First-principles data

[DFT-r2SCAN] Mg4Au3Ga in R-3m: compression modulus = 82 GPa
[DFT-r2SCAN] NpIr2Ge2 in I4/mmm: atomic volume = 18.1 Å³ per atom
[DFT-HSE06] CrB-type yttrium monosilicide in Cmcm, [001], [010] shear strain component = +2.25%: density of states N(E) averaged over approximately EF ± 0.2 eV = 0.395 states/eV per atom, mean Fermi velocity ⟨vF⟩ = 5.863 10⁵ m/s
[DFT-r2SCAN] Hf2Pt2Co2ZnGa in P-4m2: magnetization M = 0.38 μB/atom
[DFT-HSE06] RbAgF6 in R-3m (remark: doubtful): conduction-band effective mass = 3.13 m_e
[OFR2] SrNiSe3 in P63mc: atomic volume = 22.3 Å³ per atom
[WC] iron monoboride (FeB) in P-6m2: calculated bandgap energy = 0.00 eV [measured: FeB (Pnma): band gap = 0 eV (a metal, no gap)]
[DFT-PBEsol] InGe in F-43m: atomic volume = 28.4 Å³ per atom
[DFT (LDA)] Zn6S2Se3Te in Pm: orientationally averaged effective hole mass (harmonic average) = 0.255 m_e
[WC] Zr2Pt6B in Fm-3m: density of states N(E) averaged over approximately EF ± 0.2 eV = 1.117 states/eV per atom
[PET-OMAD-S+D3(BJ) (machine-learned potential)] InGeS3 in P-31m: atomic volume = 20.8 Å³ per atom
[DFT (LDA)] LiVPtZn in F-43m: atomic volume = 12.8 Å³ per atom
[HISS] NbCo2 in P63/mmc, -0.5% [0001] uniaxial strain: calculated bandgap energy = 0.00 eV [measured: unstrained NbCo2 (MgCu2 type, Fd-3m): band gap = 0 eV (a metal, no gap)]
[DFT (LDA)] bcc indium: density of states N(E) averaged over approximately EF ± 0.2 eV = 0.447 states/eV per atom, mean Fermi velocity ⟨vF⟩ = 15.40 10⁵ m/s
[DFT-PBEsol] Mg2HgSnSe4 in Pmm2: θD^el = 253.4 K
[DFT-PBEsol] Hf2CS in P63/mmc, at the lattice parameters of Hf2CSe: density of states N(E) averaged over approximately EF ± 0.2 eV = 0.180 states/eV per atom, polycrystalline shear modulus in the Voigt-Reuss-Hill approximation = 114.5 GPa, VRH Young's modulus = 270.8 GPa, C11 = 288.1 GPa, C12 = 59.50 GPa, C13 = 74.76 GPa
[MACE-MPA-0 (machine-learned potential)] MnCu4S5 in I-4: formation energy from the elements = -0.33 eV per atom
[DFT-HSE06] Ag7Zr6F31 in R-3, -1% [11-20] uniaxial strain: calculated smallest direct gap = 4.900 eV, strain energy = 0.328 meV atom⁻¹, uniaxial stress (tension positive) = -0.835 GPa
[DFT-HSE06] UPt2In in I4/mmm: density of states N(E) averaged over approximately EF ± 0.4 eV = 0.529 states/eV per atom, highest spin magnetic moment among all atomic sites = 1.938 μ_B
[DFT-PBEsol] Mn2Mg5Ga in Pbam: lowest optical phonon frequency at Γ (imaginary shown as negative) = 51.72 1/cm
[DFT-PBEsol] Ni3Ga in I4/mmm, +0.75% uniaxial strain along [110] (remark: doubtful: the average over energy may be far from the value at the Fermi level itself, and can even change the other way): density of states N(E) averaged over approximately EF ± 0.2 eV = 1.290 states/eV per atom
[DFT-HSE06] Al2SnSe in I-42d, at 4 GPa: calculated bandgap energy = 1.55 eV
[DFT-HSE06] CoPd3Au2Sn8 in Pm: density of states N(E) averaged over approximately EF ± 0.4 eV = 0.307 states/eV per atom
[DFT-PBEsol] CdGd3O in R-3m, -1% [0001] uniaxial strain: atomic volume = 21.6 Å³ per atom